Computed values

When CoRu7 (space group Fm-3m) is calculated with HISS, the volume is 12.7 Å³ per atom.

We ran PBEsol on Br3FHRb5 (space group Cm) and found that its formation energy is -1.64 eV per atom.

When CaCsP (space group P-62m) is calculated with optB88-vdW, the volume is 32.6 Å³ per atom.

When HfPtHg (space group P21/m) is calculated with HSE06, the density of states within about 0.4 eV of the Fermi level is 0.350 states/eV per atom.

We ran r²SCAN on AuH5K2 (space group I4mm) and found that its volume is 17.1 Å³ per atom.

When Hg2Sn2Sr (space group I4/mmm) is calculated with HSE06, the calculated band gap is 0.00 eV.

We ran PBEsol on Ag6TaNbS8 (space group P-4m2) and found that its static dielectric constant is 5.5.

When lithium indium sulfide (space group I41/amd) is calculated with r²SCAN, the density is 4.083 g/cm³, the mean distance to the nearest neighbour is 2.572 Å, the lattice constant a is 5.332 Å, the lattice constant c is 10.64 Å and the mean distance from the S site to its 5 nearest neighbours is 2.643 Å. In experiments on LiInS2 (orthorhombic, Pna21), the density is 3.54 g/cm³.